DFT results

Crystal; Symmetry; Theory; Result
tetragonal PScV; P4/nmm; r2SCAN; "EFG tensor eigenvalue Vzz for Sc -1.63 ×10²¹ V/m²; Sc quadrupolar asymmetry parameter ηQ 0.00; unsigned quadrupole coupling constant (QCC) of Sc 8.66 MHz; highest Sc NQR frequency 1.86 MHz; EFG tensor eigenvalue Vzz for V 1.55 ×10²¹ V/m²; V quadrupolar asymmetry parameter ηQ 0.00"
triclinic C16H12Mn3N2O16; P-1; r2SCAN+rVV10; "EFG tensor eigenvalue Vzz for N -7.66 ×10²¹ V/m²; N quadrupolar asymmetry parameter ηQ 0.23; unsigned quadrupole coupling constant (QCC) of N 3.79 MHz; highest N NQR frequency 3.05 MHz"